Calculated properties

BeCdSe2 [Pna2_1, no. 33], (100) facet, thickness t = 6.7 Å by DFT-r2SCAN → conduction band minimum below the vacuum level 3.63 eV
molybdenum dioxydichloride [Cc, no. 9], 2D slab, layer count 2 by DFT-r2SCAN → conduction band minimum below the vacuum level 5.90 eV